Calculated properties

According to r2SCAN+U, K2NiF5 in Cmmm has a volume per atom of 15.2 Å³/atom.

According to r2SCAN meta-GGA, MgTiNi2Sb2 in R3m has an E_f of -0.60 eV atom⁻¹.

According to r2SCAN meta-GGA, CsCl-type YPd has a K_0 of 97 GPa.

At the HSEsol level, BaEr2Se4 in Pnma shows a volumetric mass density of 6.80 g/cm3 and an energy relative to competing phases of -63 meV atom⁻¹. As measured, it has a density of 6.58 g/cm³ (CaFe2O4 type, X-ray).

At the rev-vdW-DF2 level, YThTeBr5 in Pm shows a computed E_g (direct) of 1.75 eV.

According to r2SCAN meta-GGA, Rb2TiSiO5 in C2/m has a volume per atom of 19.5 Å³/atom.

At the HSEsol level, ordered Mg0.6Hg0.4Se in I-4m2 shows an E_f of -0.97 eV atom⁻¹.

At the r2SCAN meta-GGA level, Tl4BaSI4 in I4/m shows a volumetric mass density of 5.96 g/cm3, an energy relative to competing phases of 45 meV atom⁻¹ and an E_coh per atom of 2.88 eV atom⁻¹.